Computed values

formula	symmetry	system	method	D(E) averaged from about 0.4 eV below to about 0.4 eV above EF [states/eV per atom]
tetragonal IrMgSrGe2	I-4m2	V_Ir^{0} center, 25 atoms per supercell	DFT-HSE06	0.413